Calculated properties

Crystal & Space group & System & Method & Remark & Result & observed \\
\hline
Sn$_{4}$SiGe$_{3}$ & Pmm2 & +2.25% shear strain between [001] and [100] & r2SCAN meta-GGA & - & DOS within ~0.2 eV of E$_{F}$ 0.069 states/eV per atom; total energy per atom referenced to zero strain 1.726 meV atom⁻¹; τ 0.868 GPa & - \\
Ca$_{4}$Pd$_{4}$ZnHg & C2/m & - & DFT (PBEsol) & - & cell volume per atom 21.3 A^3/atom & - \\
beta-Sn & I4$_{1}$/amd & +1.5% uniaxial strain along [100] & DFT (PBEsol) & - & lowest zone-center optical phonon frequency (negative if imaginary) 41.67 cm-1 & - \\
Mo$_{3}$P & Pm$\bar{3}$n & on the lattice of V3P & optB88-vdW & - & computed E$_{g}$ 0.00 eV & unstrained Mo3P (I-42m): band gap 0 eV (a metal, no gap) \\
CsLiZnS$_{2}$ & C2/c & - & DFT (PBEsol) & - & bulk elastic modulus 36 GPa & - \\
Sn3Ge2S10 & P-3m1 & -2.4% biaxial strain in the (0001) plane, other dimensions held & rVV10 & - & lowest zone-center optical phonon frequency (negative if imaginary) 18.00 cm-1 & - \\
CdIn2GeSb2As2 & Fmm2 & - & r2SCAN meta-GGA & - & bulk elastic modulus 51 GPa & - \\
Pd8Te & I4/mmm & - & vdW-DF2 & doubtful: it includes the strain energy of another functional's geometry & formation energy from the elements 0.07 eV/atom & - \\
Co$_{2}$Pt$_{2}$CuAl & P4mm & - & OFR2 & - & DOS within ~0.2 eV of E$_{F}$ 0.717 states/eV per atom; spin polarization P close to the Fermi level -40.01 %; maximum site-projected spin moment 1.949 μ_B & - \\
CsKBi$_{2}$O$_{4}$ & C2 & - & DFT-LDA & - & m$_{h}$* (harmonic average over directions) 1.533 mₑ & - \\
GaAsSSe$_{3}$ & P1 & - & DFT-LDA & doubtful: it relaxed to a cell whose proportions differ from the given one's by over 8% & m$_{h}$* (harmonic average over directions) 0.270 mₑ & - \\
Sr$_{2}$RhAl & R3m & - & DFT (PBEsol) & - & single-crystal elastic constant C13 11.58 GPa; single-crystal elastic constant C33 29.90 GPa; single-crystal elastic constant C44 5.04 GPa; orientationally averaged unscreened plasma frequency 3.604 eV; ω$_{p}$ (basal plane) 3.741 eV; mean ρ$_{0}$ × λ over crystal directions 18.92 10⁻¹⁶ Ω m² & - \\
MoVTe4 & P-6m2 & - & TASK & - & maximum site-projected spin moment 1.518 μ_B & - \\
Ga$_{3}$Al$_{2}$N$_{4}$P & Cm & +2% biaxial strain in the (010) plane, other dimensions held & DFT (PBEsol) & - & lowest zone-center optical phonon frequency (negative if imaginary) 105.3 cm-1 & - \\
Ti$_{6}$PtPd & Pm$\bar{3}$ & - & DFT (PBEsol) & - & room-temperature resistivity 70.5 uOhm cm & - \\
NbPtCu$_{4}$ & F$\bar{4}$3m & +0.8% biaxial strain in the (110) plane & MACE-MPA-0 (machine-learned potential) & - & cell volume per atom 13.2 A^3/atom & - \\